Calculated properties

According to r²SCAN, K4BN2Cl [P21/c] has a density ρ of 2.02 g/cm3, an energy above the lowest-energy combination of other phases of 48 meV/atom and an energy of cohesion of 3.49 eV atom⁻¹.
According to r2SCAN+rVV10, orthorhombic BiNi₂Fe [Pmna, #53] has a cell volume per atom of 17.4 Å³ per atom.
According to r²SCAN, cubic manganese gallium nitride [Pm3̄m, #221] has a noncollinear stabilization energy relative to the most stable collinear configuration of 44.2 meV per magnetic atom, an energy gain of noncollinear order at fixed geometry of 56.6 meV per magnetic atom, a noncoplanar stabilization energy relative to the most stable coplanar or collinear spin configuration of 0.0 meV per magnetic atom, a stabilization energy of the most stable spin configuration found, collinear or not, relative to the trial's own configuration of 72.8 meV per magnetic atom, an angle between the nearest non-collinear spins of 120 ° and a net magnetisation per magnetic atom with non-collinear spins allowed of 0.00 Bohr magnetons.
At the r2SCAN+rVV10 level, K2NiC25N(PF6)F4 [P1] shows a calculated E_gap of 0.24 eV.
At the r2SCAN+U level, DyCrWO6 [Pna21] shows a density ρ of 7.99 g/cm3 and an energy above the lowest-energy combination of other phases of -27 meV/atom.
At the r2SCAN+rVV10 level, ZrSn2O6 [Pbcn] shows a heat of formation of -2.53 eV atom⁻¹.
At the r²SCAN level, tetragonal Pd₄Ir₃Mn₅ [P4/mmm, #123] shows a maximum local magnetic moment of 3.97 Bohr magnetons, a spontaneous magnetization of 0.29 T, a spin polarization ratio at the Fermi energy (absolute value) of 12 % and an energy gain of the FM state over the most stable alternative spin configuration of -206 meV per magnetic atom.
At the r²SCAN level, monoclinic MoCu₂O₆ [C2, #5] shows a cell volume per atom of 14.3 Å³ per atom.